Computed values

AlTiCu2 [Fm-3m] by r2SCAN (remark: not checked against measurements) → ballistic conductance per area (across the (001) plane) 0.604 ×10¹⁵ S/m², ballistic conductance per area (across the (110) plane) 0.645 ×10¹⁵ S/m², ballistic conductance per area (across the (111) plane) 0.690 ×10¹⁵ S/m², ballistic conductance per area (mean over all planes) 0.653 ×10¹⁵ S/m²